Computed values

| Compound | Symmetry | Case | experimental value | Functional | Remark | Result |
|---|---|---|---|---|---|---|
| cubic yttrium(III) oxide | Ia-3, no. 206 | Pt at an interstitial site | - | DD-RSH-CAM | a lower state may be missing; spin-orbit coupling matters here, and is left out; less sure for a partly filled d or f shell; the carriers may be the host's own; a charge may not be stable; the host's gap may be too wide; this method missed its lab check | (2-/3-) defect level above the top of the valence band 6.68 eV; (2-/3-) defect level below the bottom of the conduction band 0.40 eV |
| Y3Al5O12 garnet | - | La substituting for Al, site 16a, first coordination shell 6 × O, average site–O distance 1.92 Å | - | DD-RSH-CAM | less sure for a partly filled d or f shell; the carriers may be the host's own; a charge may not be stable; the host's gap may be too wide | (2+/+) defect level above the top of the valence band 1.25 eV; (2+/+) defect level below the bottom of the conduction band 6.84 eV |
| B3 aluminum monophosphide | - | Co at an interstitial site | - | DFT-HSE06 | a lower state may be missing; less sure for a partly filled d or f shell; a charge may not be stable; this method missed its lab check | (2+/+) defect level above the top of the valence band 0.05 eV; (2+/+) defect level below the bottom of the conduction band 2.24 eV |
| adsorbed Ti atom (Ti_ad) on free-standing monolayer 1T-HfS2 | - | - | - | dielectric-dependent range-separated hybrid r²SCAN | such values missed their lab check | (-/2-) defect level above the top of the valence band 2.85 eV; (-/2-) defect level below the bottom of the conduction band 0.21 eV; ε(-1/-2) vs. vacuum -4.65 eV |
| zinc-blende boron nitride | - | Y substituting for B | - | r²SCAN with HSE06 band edges + a polaron self-interaction correction | not converged with the cell's size; less sure for a partly filled d or f shell; the host's gap may be too narrow | (+/0) defect level above the top of the valence band 0.63 eV; (+/0) defect level below the bottom of the conduction band 5.16 eV |
| interstitial O in non-crystalline In2O3 | - | site where the 0 charge state forms a peroxide anion, one O coordinated to three In at 2.21, 2.45 and 2.57 Å, the other to two In at 2.18 and 2.23 Å | - | DFT-r2SCAN | a learned potential made the glass; not checked against measurements, and a related check on crystals missed; one site in one model | (0/2-) defect level above the top of the valence band 0.68 eV |
| diamond cubic Si | Fd-3m | Au on Si's site next to In on Si's site, net spin 1 μB at charge -1 and 0 μB at charge -2 | - | DFT-HSE06 | - | (-/2-) defect level above the top of the valence band 1.09 eV; (-/2-) defect level below the bottom of the conduction band 0.05 eV |
| an adatom of Au on free-standing monolayer 1T-ZrS2 | - | - | - | r²SCAN+rVV10 | depends on the cell's size; such values missed their lab check | (0/-) defect level above the top of the valence band 1.67 eV; (0/-) defect level below the bottom of the conduction band -0.14 eV; ε(0/-1) vs. vacuum -5.12 eV |
| hafnium zirconate (HfZrO4) | Pc, no. 7 | vacant Zr site, spin state with total moment 1 μB for defect charge -1 and 0 μB for defect charge -2 | - | HISS | this method missed its lab check | (-/2-) defect level above the top of the valence band 2.38 eV; (-/2-) defect level below the bottom of the conduction band 4.11 eV |
| A-lanthanum(III) oxide | - | Zr substituting for La, spin state with total moment 1 μB for defect charge 0 and 0 μB for defect charge -1 | - | DFT-r2SCAN | this method missed its lab check | (0/-) defect level above the top of the valence band 4.03 eV; (0/-) defect level below the bottom of the conduction band 0.19 eV |
| α-As2Te3 | C2/m | interstitial Zn | - | r²SCAN+rVV10 with HSE06 band edges | a lower state may be missing; spin-orbit coupling matters here, and is left out; this method missed its lab check | (2+/0) defect level above the top of the valence band 0.39 eV; (2+/0) defect level below the bottom of the conduction band 0.37 eV |
| α-quartz silicon(IV) oxide | P3221, no. 154 | As at an interstitial site | - | DD-RSH-CAM | a lower state may be missing; the host's gap may be too wide; this method missed its lab check | (0/-) defect level above the top of the valence band 7.83 eV; (0/-) defect level below the bottom of the conduction band 3.10 eV |
| Nb on Mo's site beside N on S's site in free-standing monolayer 2H-MoS2 | - | - | - | dielectric-dependent range-separated hybrid r²SCAN | depends on the cell's size; such values missed their lab check | (+/0) defect level above the top of the valence band 0.10 eV; (+/0) defect level below the bottom of the conduction band 2.65 eV; ε(+1/0) vs. vacuum -6.56 eV |
| substitutional Sn on the W site next to S vacancy in freestanding 2H-WS2 monolayer | - | - | - | r²SCAN+rVV10 + spin-orbit coupling | such values missed their lab check | (+/0) defect level above the top of the valence band -0.12 eV; (+/0) defect level below the bottom of the conduction band 1.83 eV; ε(+1/0) vs. vacuum -5.85 eV; (0/-) defect level above the top of the valence band 0.78 eV; (0/-) defect level below the bottom of the conduction band 0.93 eV; ε(0/-1) vs. vacuum -4.95 eV |
| interstitial oxygen in low-density amorphous InGaZnO4 (4.75 g/cm³) | - | at a site where it rests at charge 0 as a peroxide ion, with O bonded to Zn at 1.96 Å, Ga at 2.13 Å, and O bonded to Zn at 2.02 Å, In at 2.16 Å | - | DFT-HSE06 | a learned potential made the glass; not checked against measurements, and a related check on crystals missed; one site in one model | (0/2-) defect level above the top of the valence band 1.75 eV |
| 3C-carborundum | F-43m, no. 216 | Ga substituting for C | SiC (3C, F-43m): defect level above the valence band 0.344 eV (for Ga, 300 K, acceptor) | G₀W₀@r²SCAN + r²SCAN relaxation energies | not converged with the cell's size; not checked against measurements | (0/-) defect level above the top of the valence band 1.81 eV |
| indium monophosphide (InP) | - | Au substituting for In, spin state with total moment 2 μB for defect charge 0 and 1 μB for defect charge -1 | - | HISS | the spin is unsure; this method missed its lab check | (0/-) defect level above the top of the valence band 0.58 eV; (0/-) defect level below the bottom of the conduction band 1.15 eV |
| an adatom of Ti on free-standing monolayer GaSe | - | - | - | dielectric-dependent range-separated hybrid r²SCAN | such values missed their lab check | (2+/+) defect level above the top of the valence band 0.84 eV; (2+/+) defect level below the bottom of the conduction band 2.90 eV; ε(+2/+1) vs. vacuum -5.96 eV |
| α-tin(II) oxide | - | Sc substituting for Sn | - | DD-RSH-CAM + a hydrogenic model with r²SCAN's band mass | an unsure finite-size correction; less sure for a partly filled d or f shell; the host's gap may be too wide; this method missed its lab check | (+/0) defect level above the top of the valence band 0.49 eV; (+/0) defect level below the bottom of the conduction band 0.01 eV |
| ScAl7N8 | Cm, no. 8 | La substituting for Sc, ordered alloy | - | DFT-HSE06 | less sure for a partly filled d or f shell; a charge may not be stable; the carriers may be the host's own; the host's gap may be too narrow | (2+/+) defect level above the top of the valence band 0.18 eV; (2+/+) defect level below the bottom of the conduction band 5.20 eV |
| Mg on In's site in free-standing monolayer InSe | - | - | - | r²SCAN+rVV10 | such values missed their lab check | (+/0) defect level above the top of the valence band 0.29 eV; (+/0) defect level below the bottom of the conduction band 1.78 eV; ε(+1/0) vs. vacuum -5.98 eV; (0/-) defect level above the top of the valence band 0.91 eV; (0/-) defect level below the bottom of the conduction band 1.16 eV; ε(0/-1) vs. vacuum -5.36 eV |
| adsorbed F atom (F_ad) on free-standing monolayer 1T-ZrSe2 | - | - | - | dielectric-dependent range-separated hybrid r²SCAN | a shallow level, mostly set by the cell's size; depends on the cell's size; such values missed their lab check | (0/-) defect level above the top of the valence band 0.50 eV; (0/-) defect level below the bottom of the conduction band 1.32 eV; ε(0/-1) vs. vacuum -6.00 eV |
| monoclinic hafnium dioxide | P21/c, no. 14 | Se substituting for O, O site in a shell of 3 Hf, mean radius 2.08 Å, charge states 0 and -1 with net moments of 0 μB and 1 μB respectively | - | DFT-r2SCAN | one charge would lose its carrier to a band; this method missed its lab check | (0/-) defect level above the top of the valence band 4.66 eV; (0/-) defect level below the bottom of the conduction band -0.07 eV |
| molybdenum adatom on a free-standing trigonal-prismatic (2H) MoSe2 monolayer | - | - | - | r²SCAN+rVV10 | the same atoms are lower as another defect; such values missed their lab check | (-/2-) defect level above the top of the valence band 1.93 eV; (-/2-) defect level below the bottom of the conduction band -0.36 eV; ε(-1/-2) vs. vacuum -3.65 eV |